Crystal; System; Method; Remark; Fermi contact term for ⁶⁹Ga [MHz]; b(⁶⁹Ga) (axial hf term, A∥ = a + 2b) [MHz]
alpha-GaN; Sn_Ga-Mn_Ga, charge +1, spin 2, about C1 symmetry, nucleus: Ga with 4 N at 1.94 to 1.95 Å, 3.12 Å from the atom with the most spin, mean of 2 alike; DD-PBE0 on HSE06 geometries; the isotropic part lacks core polarization; 14.7; 0.99
β-Ga2O3; Mg_Ga-Fe_Ga, charge 0, spin 2, on the Ga site with 6 O at a mean 2.00 Å and the Ga site with 6 O at a mean 2.00 Å, about C1 symmetry, nucleus: Ga with 4 O at 1.82 to 1.88 Å, 3.33 Å from the atom with the most spin; r2SCAN on HSE06 geometries; "the isotropic part lacks core polarization; in a test radical the isotropic part was over 25% off the all-electron value"; 9.93; 1.15